DFT results

| Compound | Symmetry | System | Method | Result |
|---|---|---|---|---|
| Mo2TiSi3 | Amm2 | +1.5% uniaxial strain along [010], other dimensions held | r2SCAN+SOC | average DOS within approximately ±0.2 eV of the Fermi level 0.142 states/eV per atom |
| NbCo4Al | F-43m | +1.5% uniaxial strain along [001] | LAK | average DOS within approximately ±0.2 eV of the Fermi level 1.143 states/eV per atom |
| Ru₃Ni | P6̄m2 | - | DFT (LDA) | average DOS within approximately ±0.2 eV of the Fermi level 0.924 states/eV per atom; average v_F 4.196 10⁵ m/s |
| Hf₂MoRu | P4/mmm | - | HSEsol | average DOS within approximately ±0.2 eV of the Fermi level 0.774 states/eV per atom; average v_F 5.996 10⁵ m/s |